Within r2SCAN, interstitial H near the SiO2/4H-SiC interfaces on both polar faces (model 3) (2.0 Å from interface 2 on the amorphous SiO2 side, C face (000-1) of 4H-SiC, q = +1: 1 C bonds, q = -1: 1 C bonds) (remark: one site in one model; a metastable level in HSE06; includes a wider rearrangement of the stack; its rebonding leaves an atom further out short of a bond; the H stays a proton, with its electrons on the stack's own atoms; its depth differs with its charge; the same calculation in HSE06 missed its lab check) is found to have a defect level (+1/0) above EV of 4H-SiC of 1.00 eV and a defect level (0/-1) above EV of 4H-SiC of 0.04 eV.
Within HSE06, C substituting for Si close to the interface between Al2O3 and 4H-SiC(0001) (in 4H-SiC, 0.6 Å from C-face Al2O3/4H-SiC(000-1) interface 2, site coordinated by 4 C) (remark: one site in one model; a metastable level; includes a wider rearrangement of the stack; this method missed its lab check) is found to have a defect level (+2/-1) above EV of 4H-SiC of 1.56 eV, a defect level (+1/0) above EV of 4H-SiC of 1.74 eV, a +1/0 charge-transition level with respect to the 4H-SiC CBM, positive below it of 1.40 eV, a +1/0 trap level above the valence band edge of amorphous Al2O3 of 4.20 eV, an E_CBM(a-Al2O3) − ε(+1/0) of 1.24 eV and a defect level (0/-1) above EV of 4H-SiC of 1.40 eV.